Q: What does DFT-PBEsol give for the (100) surface of CaMn2NP (Cmcm) (7.1 Å film)?
A: The total magnetic moment per atom is 0.62 μB per atom.

Task: estimate the DFT-HSE06 result for I₄MoOTl (C2) (remark: not the ground state).
Answer: total magnetic moment per atom 0.14 μB per atom

Task: estimate the DFT (LDA) result for AgNi₃Pt₂Rh₃ (Cm).
Answer: total magnetic moment per atom 0.38 μB per atom

Task: estimate the DFT-PBEsol result for the (100) surface of CoPdNi2 (I-4m2) (7.1 Å film).
Answer: total magnetic moment per atom 0.94 μB per atom

Task: estimate the DFT-HSE06 result for BiO₂Sm₂ (I4/mmm).
Answer: total magnetic moment per atom 2.01 μB per atom

Q: What does DFT-r2SCAN give for the (100) NiPd₂ surface (C2/m) (9.8 Å film)?
A: The total magnetic moment per atom is 0.51 μB per atom.

Q: What does BEEF-vdW give for S₈SnTaV₂ (P2/m)?
A: The total magnetic moment per atom is 0.22 μB per atom.

Task: estimate the vdW-DF-cx result for the (100) Co₄Ni₃ surface (Immm) (3.6 Å film).
Answer: total magnetic moment per atom 1.33 μB per atom

Task: estimate the DFT-r2SCAN result for the (100) FePtRh₂ surface (I-4m2) (5.7 Å film).
Answer: total magnetic moment per atom 1.37 μB per atom

Q: What does PBEsol+U give for scheelite-type GeO₄U?
A: The total magnetic moment per atom is 0.33 μB per atom.

Q: What does DFT-r2SCAN give for GdPtSi (I4₁md)?
A: The total magnetic moment per atom is 2.44 μB per atom.

Task: estimate the DFT-HSE06 result for the (001) FePt₂ surface (I4₁/amd) (17.2 Å film) (remark: doubtful: the cells may be in different spin or electronic states, so their differences needn't come from the stated change).
Answer: total magnetic moment per atom 1.43 μB per atom